First-principles data

Calculations on thermal ALD of Ir on Ir(111) from Ir(Me-amd)(CO)2, then N2H4 (doses: 10 Pa for 2 s then 100 Pa for 10 s, with 5 s purges, Me-amd: N,N'-dimethylacetamidinate) with a mean-field microkinetic model on rev-vdW-DF2 (worse than guessing on published processes) (remark: this model missed its lab check; the model has no sink for the precursor's carbon, so any that stays limits growth; no growth of Ir, with solid C favoured; that may be false, as this functional puts deposition too far uphill) yield a net Ir growth per cycle (100 °C) of 0.031 atoms/nm². With a mean-field microkinetic model on r2SCAN+rVV10//rev-vdW-DF2 (worse than guessing on published processes), we obtain for a thermal ALD recipe for IrSi (pulse order: IrH(PF3)4, SiH3Cl) on IrSi(011) with Si surface termination (b < a < c cell) (doses: 10 Pa for 2 s then 100 Pa for 10 s, with 5 s purges) (remark: this model missed its lab check; growth from the precursor alone may be false; saturation is unsure, as dense layers rebuild the surface; no growth of IrSi; that may be false, as this functional puts deposition too far uphill; not yet steady) a net Ir growth per cycle (200 °C) of 0.00 atoms/nm² and a net Si growth per cycle (200 °C) of 0.00 atoms/nm².